r2SCAN meta-GGA gives TaRuB (Pbam) a total DOS at the Fermi energy calculated with SOC of 0.51 per eV per atom and a SOC-corrected cohesive energy of 7.29 eV atom⁻¹.
r2SCAN meta-GGA predicts that Nb₂FeAu (P4/mmm) has a total DOS at the Fermi energy calculated with SOC of 0.82 per eV per atom.